First-principles data

an isolated pair of neutral Li and Zn atoms, lowest electronic state found, head-on collision, by centre-of-mass energy; scalar-relativistic MP2 (remark: not checked against measurements); r_min(E = 1000 eV) 0.2661 Å; r_min(E = 3000 eV) 0.1576 Å
isolated neutral Ne–Ba atom pair, lowest-lying state found, central collision (b = 0), energy in the centre-of-mass frame; scalar-relativistic MP2 (remark: not checked against measurements; the basis may hold a barely bound electron too tightly); r_min(E = 3000 eV) 0.3401 Å